DFT results

compound & symmetry & method & excess of the least direct gap over the band gap by DD-r2SCANH [eV] \\
\hline
TaCu$_2$RbTe$_4$ & Ama2, no. 40 & DD-r2SCANH with spin-orbit coupling & 0.07 \\
InKO$_2$ & R-3m, no. 166 & DD-r2SCANH with spin-orbit coupling & 0.15 \\